DFT results

Mg3Pd3Zn2 (R3m) by r2SCAN => atomic volume 15 Å³ per atom
triclinic ZnTaO3 (P-1, triclinic) by HSE06 => atomic volume 11 Å³ per atom
hexagonal YZnSn (P63/mmc, hexagonal) by r2SCAN => atomic volume 23 Å³ per atom
tetragonal SnTe3 (P4/mmm, tetragonal) by r²SCAN+rVV10 => atomic volume 32 Å³ per atom